DFT results

- Mo2NbHfN4 [No. 156]: r2SCAN+rVV10 (remark: doubtful: the average over energy may be far from the value at the Fermi level itself, and can even change the other way) mean density of states in a window of roughly ±0.2 eV centred on E_F 0.504 states/eV per atom